First-principles data

- Nb9Mo7 in No. 123: r²SCAN shear modulus G 67 GPa, Young modulus 183 GPa
- Ag2HgSiTeS3 in Cm: r2SCAN+rVV10 shear modulus G 15 GPa, Young modulus 42 GPa
- Zr9Mo4Co in No. 194: r²SCAN shear modulus G 37 GPa, Young modulus 102 GPa
- Ni5InAs in P4/mmm: r²SCAN shear modulus G 71 GPa, Young modulus 187 GPa
- Pt7Cu in No. 225: r²SCAN shear modulus G 79 GPa, Young modulus 215 GPa
- MnZr2O6 in No. 12: r2SCAN+U shear modulus G 111 GPa, Young modulus 284 GPa
- CuZnGaTe3 in Cm: r2SCAN+rVV10 shear modulus G 27 GPa, Young modulus 69 GPa
- Ca2B2O5 in No. 14: r²SCAN shear modulus G 40 GPa, Young modulus 105 GPa
- MnFeAl in No. 194: r²SCAN shear modulus G 90 GPa, Young modulus 221 GPa
- YCu2Ge2 in No. 139: r²SCAN shear modulus G 62 GPa, Young modulus 156 GPa
- CdGeO3 in No. 15: r2SCAN+rVV10 shear modulus G 41 GPa, Young modulus 111 GPa
- Ir5Sn7 in I4mm: r²SCAN shear modulus G 68 GPa, Young modulus 179 GPa
- Sr7Au3 in No. 186: r²SCAN shear modulus G 8 GPa, Young modulus 22 GPa
- Ti2AlC MAX phase in P63/mmc: PBEsol shear modulus G 120 GPa, Young modulus 282 GPa [lab value: shear modulus = 118.8 GPa (polycrystal, 298 K, resonant ultrasound spectroscopy), Young's modulus = 277.6 GPa (polycrystal, 298 K, resonant ultrasound spectroscopy)]
- Cu3GaTe4 in No. 31: r2SCAN+rVV10 shear modulus G 16 GPa, Young modulus 44 GPa
- SrCa2CdO4 in No. 166: r²SCAN shear modulus G 62 GPa, Young modulus 157 GPa
- DyMoO4Br in No. 2: r²SCAN shear modulus G 21 GPa, Young modulus 52 GPa
- Ta5W2 in R-3m: r²SCAN shear modulus G 80 GPa, Young modulus 214 GPa
- HgZn2Se3 in No. 9: r²SCAN shear modulus G 23 GPa, Young modulus 62 GPa
- ZrTa2Al4 in No. 139: r²SCAN shear modulus G 101 GPa, Young modulus 246 GPa
- Ti4CN3 in No. 166: r2SCAN+rVV10 shear modulus G 210 GPa, Young modulus 508 GPa
- SrGa2O4 in No. 173: r²SCAN shear modulus G 37 GPa, Young modulus 96 GPa
- pseudobrookite Sc2TiO5: r²SCAN shear modulus G 70 GPa, Young modulus 185 GPa
- Hf4CO in P21/c: r²SCAN shear modulus G 109 GPa, Young modulus 272 GPa
- Y3VO6 in No. 148: r2SCAN+U+rVV10 shear modulus G 42 GPa, Young modulus 115 GPa
- α-V4As3: r²SCAN shear modulus G 81 GPa, Young modulus 191 GPa
- RaZr2O5 in No. 12: r²SCAN shear modulus G 56 GPa, Young modulus 147 GPa
- Cu2B2SeS3 in C2: r2SCAN+rVV10 shear modulus G 65 GPa, Young modulus 164 GPa
- NiPd2Sn4 in No. 166: r²SCAN shear modulus G 38 GPa, Young modulus 102 GPa
- LuNi2 Laves phase: r²SCAN shear modulus G 59 GPa, Young modulus 157 GPa
- Cd2SeS in No. 156: r2SCAN+rVV10 shear modulus G 15 GPa, Young modulus 41 GPa
- SrCu2GeSe4 in No. 40: r²SCAN shear modulus G 25 GPa, Young modulus 64 GPa